Simulation summary

gas-phase dissociative ionization e⁻ + V(NMe2) → V + NMe2⁺ + 2 e⁻ / ωB97M-V//ωB97X-D3(BJ) (remark: not checked against measurements; a ground state's spin is unsure; the ion is taken intact, though it has a lower isomer) / thermochemical threshold E_th(0 K) 11.60 eV
gas-phase DEA pathway from SiH2(SH) to the fragment anion SH⁻ and its neutral counterpart SiH2 / r2SCAN-D4//ωB97X-D3(BJ) (remark: not checked against measurements) / thermochemical threshold E_th(0 K) 0.96 eV